First-principles data

## In-Ga-Zn oxide (amorphous, 3:2:1 metal atomic ratio), Zn atom (bonded to 4 O; 3.15 Å from the defect) at an O vacancy holding one H (charge -1; as H on metal; the missing O was bonded to 1 In, 2 Ga and 1 Zn; nearest metals Ga at 1.8 Å, Ga at 2.2 Å, In at 2.5 Å, Ga at 3.0 Å and Zn at 3.2 Å)
LAK on r²SCAN geometries results
remark: such values missed their lab check; a learned potential made the glass; it may ionize in a larger cell; metals trap two of the electrons, and in HSE06 such forms are almost never as stable as charge +1; includes a lasting rearrangement of the glass
electric quadrupole interaction constant C_Q(⁶⁷Zn): 36.2 MHz

## a-Ga-Zn-O (cation ratio Ga:Zn = 1:2), O atom (neighbours Zn at 1.83 Å (which has 3 O), Zn at 1.90 Å (4 O), Zn at 1.98 Å (4 O); 2.98 Å from the defect) at an O vacancy (charge +2; the missing O was bonded to 4 Zn; nearest metals Zn at 1.9 Å, Zn at 2.1 Å, Zn at 2.4 Å, Zn at 3.0 Å and Zn at 3.3 Å)
LAK on r²SCAN geometries results
remark: such values missed their lab check; a learned potential made the glass
¹⁷O quadrupole coupling C_Q (eQV_zz/h): -3.06 MHz
asymmetry parameter η of the electric field gradient tensor: 0.49